With optB88-vdW//rev-vdW-DF2, we obtain for the (11-20) surface of Ni2Al3 (P-3m1) (axes: 4.0 × 4.0 × 4.9 Å) (remark: not checked against measurements) an electron work function of 4.86 eV.
Calculations on TiBr4 adsorbed on Al-terminated γ-TiAl(110) with RPBE//rev-vdW-DF2 (remark: the same calculation in rev-vdW-DF2 missed its lab check) yield an adsorption energy E_ads (negative = bound) of -1.18 eV and a ΔEf (vs. Ti(s), HBr(g), H₂(g)) of -5.94 eV.
With ωB97M-V/C-PCM//B3LYP-D4, we obtain for the wet-etch step in which aqueous F⁻ breaks the Si-Cl bond of Si(SiH₃)₃-Cl (a model cluster for silicon previously etched with a halogen) (no further explicit waters, etchant at 1 mol/L, direct path with no adduct) (remark: this method missed its lab check; rough, as its top isn't a saddle; with so few waters the separated reactants lie too high, so the etchant seems too reactive) a ΔG‡ at 25 °C (maximum rise in G from the reactants or any prior minimum) of 20.1 kJ mol⁻¹ and a log10 k (Eyring, per bond, k in s⁻¹, 25 °C, 1 M etchant) of 9.3.
Calculations on Co(CO)3(NO) adsorbed on Co/Si-terminated CoSi(100) precovered with 20.5 Co per nm² (1.17 nm² cell) with rev-vdW-DF2 (remark: an adsorbed state may be short-lived; it may split as it lands) yield a q_Bader(ads) of -1.77 e, a work function shift upon adsorption of 0.57 eV and a maximum harmonic vibrational wavenumber of the adsorbate of 2032 cm⁻¹.